Simulation summary

GW (G₀W₀@r²SCAN) predicts that NaHClBr (010) (Cm) (slab thickness = 8.8 Å) (remark: doubtful) has a calculated smallest direct gap of 8.229 eV. MACE-MPA-0 (machine-learned potential) gives PdNi₅ (P6̄m2) a shear modulus (Hill average) of 77.71 GPa, a Young's modulus (Hill average) of 206.0 GPa, an elastic constant C11 of 317.9 GPa, an elastic constant C12 of 165.3 GPa, an elastic constant C13 of 118.1 GPa and an elastic constant C33 of 334.3 GPa. hybrid DFT (HSE06) predicts that Sr₂IrN₂ (001) (I4/mmm) (slab thickness = 6.2 Å) has a work function of 1.30 eV. rMS-RPBEl predicts that Ti₆Si₂CF₆ (P3̄1m) (remark: doubtful: it includes the strain energy of another functional's geometry) has an energy of mixing from Ti2CF2 and Ti2SiF2 in the P-3m1 structure of 110.4 meV/atom.